TaMn2Si (space group Fm-3m) / r2SCAN / electronic density of states near the Fermi level (within about 0.4 eV) 0.624 states/eV per atom / spin polarization near the Fermi level -88.54 % / maximum local spin moment 0.656 μ_B